MgZn2-type CaCd2: calculated and measured properties

### Lattice constant a
| source | value | notes |
|---|---|---|
| experiment | 5.996 Å | C14 |
| PBEsol | 5.982 Å | calculated |
| r2SCAN | 5.997 Å | calculated |

### Lattice constant c
| source | value | notes |
|---|---|---|
| experiment | 9.654 Å | C14 |
| PBEsol | 9.336 Å | calculated |
| r2SCAN | 9.447 Å | calculated |